Calculated properties

Crystal	Symmetry	Case	Theory	Volume [Å³ per atom]
Sc2PdSb3	P-4m2	-	DFT-r2SCAN	22.8
Al3Y3AgCuIn	P-6	-	DFT-PBEsol	20.5
Nb3B2	P4/mbm	+1% uniaxial strain along [110]	DFT-PBEsol	12.4
ScAuS$_{2}$	R$\bar{3}$m, no. 166	-	DFT-PBEsol	18.4
Zr$_{2}$WTi$_{2}$C$_{5}$	R3m, no. 160	[0001] axis strained uniaxially by +1%	PET-OMat-S (machine-learned potential)	11.4
NbCo8	I4/mmm	-	DFT-PBEsol	11.0
K2NaLaF6	P4/mbm, tetragonal	-	PET-MAD-S 1.6 (machine-learned potential)	18.1
Li2CdSiS2Se2	Cc	-	DFT-PBEsol	21.8